Simulation summary

crystal  space group  system  theory  remark  E<sub>form</sub> [eV]
tetragonal perovskite BaTiO<sub>3</sub>  -  neutral V<sub>O</sub> (next to 1 Ti), 30-atom cell, μ<sub>i</sub> = μ<sub>i</sub>(pure element)  DFT-LDA  doubtful: it includes the strain energy of another functional's geometry  5.79
Co2 Ni1 Pt1  P4/mmm  neutral Co<sub>Ni</sub>, 32-atom cell, μ<sub>i</sub> = μ<sub>i</sub>(pure element)  r2SCAN+rVV10  -  0.19